Q: What does r²SCAN+rVV10 give for an unsupported 6-cation-layer Hf$_{0.5}$Zr$_{0.5}$O$_{2}$ (100) slab cleaved from the monoclinic P21/c phase (27 Å² in-plane cell with alternate Hf and Zr layers, 2 O replaced by 2 × 2 F at each of the two surfaces) (remark: the same calculation in HSE06 missed its lab check; the k-mesh can miss a band edge)?
A: The ionisation potential from the bulk valence band maximum averaged over the two faces is 7.64 eV.

Q: What does one-shot HSE06 on r²SCAN+rVV10 orbitals and geometries give for an unsupported 6-cation-layer ZrO$_{2}$ (100) slab cleaved from the monoclinic P21/c phase (double-sided HCl adsorption, 1 per side per 28 Å² cell) (remark: this method missed its lab check; sensitive to the arrangement of H; the k-mesh can miss a band edge)?
A: The ionisation potential from the bulk valence band maximum averaged over the two faces is 9.42 eV.

Task: estimate the HSE06 on r²SCAN+rVV10 geometries result for an unsupported 3-cation-layer HfO$_{2}$ (-111) slab cleaved from the monoclinic P21/c phase (pristine surfaces, 2D lattice optimized, areas of the initial as-cut cell) (remark: this method missed its lab check; the k-mesh can miss a band edge).
Answer: ionisation potential from the bulk valence band maximum averaged over the two faces 7.97 eV

Task: estimate the r²SCAN+rVV10 result for a free-standing (10-10) film of 4 cation layers cut from hexagonal (P-3m1) La2O3 (indexed on a 3.9 × 3.9 × 6.1 Å cell, bare) (remark: the same calculation in HSE06 missed its lab check; it may have no barrier to the lower form; only metastable; the k-mesh can miss a band edge).
Answer: ionization energy from the bulk VBM at the surface with the higher vacuum level 5.57 eV and IP (bulk VBM, lower-vacuum-level side) 5.53 eV

Task: estimate the r²SCAN+rVV10 result for a freestanding rutile-type TiO$_{2}$ (P42/mnm) nanosheet with (110) faces and a thickness of 4 cation layers (2×1 slab, +2 O (as peroxide) per surface per 38 Å² cell) (remark: not checked against measurements; the k-mesh can miss a band edge).
Answer: VBM depth below the mean vacuum level of the two faces 7.98 eV, average electron affinity (EA) of the top and bottom surfaces 5.48 eV and computed energy gap (counting any surface states) 2.51 eV

Q: What does r²SCAN+rVV10 give for a free-standing (001) film of 6 cation layers cut from monoclinic (P21/c) HfO2 (2×1 cell, bare, doped with 2 La for Hf and 1 O vacancy per 53 Å² cell, dopants in the middle layers) (remark: not checked against measurements; the doped film is only metastable; the k-mesh can miss a band edge)?
A: The higher of the two faces' vacuum levels minus the valence band edge energy is 7.43 eV, the ionization potential (IP) at the face with the lower vacuum level is 6.81 eV, the electron affinity referenced to the higher of the slab's two vacuum levels is 3.78 eV, the electron affinity of the surface with the lower vacuum level is 3.17 eV and the computed energy gap (counting any surface states) is 3.64 eV.

Task: estimate the r²SCAN+rVV10 result for an unsupported 6-cation-layer HfO$_{2}$ (-111) slab cleaved from the monoclinic P21/c phase (2 substitutional Gd (Hf site, central layers) and 1 V_O per 44 Å² supercell, clean slab) (remark: not checked against measurements; the k-mesh can miss a band edge; 4f levels left out).
Answer: higher of the two faces' vacuum levels minus the valence band edge energy 6.86 eV, ionization potential (IP) at the face with the lower vacuum level 6.28 eV, electron affinity referenced to the higher of the slab's two vacuum levels 3.36 eV, electron affinity of the surface with the lower vacuum level 2.79 eV and computed energy gap (counting any surface states) 3.50 eV